Q: What does DFT-r2SCAN give for tetragonal LaRu<sub>2</sub>P<sub>2</sub> in I4/mmm?
A: The formation energy is -1.2 eV per atom.

Q: What does DFT-r2SCAN give for Ca2CuO3 in Immm?
A: The formation energy is -2.4 eV per atom.